Computed values

crystal; symmetry; case; theory; result
zincblende BAs; -; -; r²SCAN shifted to the HSE06 gap; "direct absorption coefficient at 589 nm 0.00 per μm; limiting efficiency of a 0.5-micrometre-thick solar cell based on the direct absorption spectrum 0.0 %"
SrRh2P4; I4/mmm; -; r2SCAN; "Vzz(P) 5.94 ×10²¹ V/m²; EFG asymmetry parameter η at the P site 0.55"
SrMgIr; Pnma; 193Ir Mössbauer spectrum; r2SCAN; Ir isomer shift δ (vs. Ir metal) 1.57 mm/s
MnV(PO4)2; P21/m; -; HSE06; calculated minimum direct band gap 1.49 eV